DFT results

[GAM] Zr₃VS₃Se₅ [P3m1, #156] (remark: doubtful: the average over energy may be far from the value at the Fermi level itself, and can even change the other way): density of states within about 0.4 eV of the Fermi energy = 0.407 states/eV per atom